RPBE ΔSCF on r²SCAN+rVV10 geometries run on bare (111)-oriented platinum surface, surface Pt atom (bonded to 9 Pt, and to Si of the adsorbate; 0.2 Å above the adsorbate-free surface's top heavy atom) beside the adsorbed product of the step SiCl4 → SiCl3* + Cl*, 0.94 nm⁻² coverage (remark: its lab check passed, but had no case like this; the program warned about the relaxation's electronic state; the product may have lower forms) finished: Pt 4f7/2 core-level binding energy relative to E_F (calibrated against one experimental peak) = 71.70 eV, binding energy offset of the platinum 4f7/2 photoemission peak from the substrate's own peak = 0.64 eV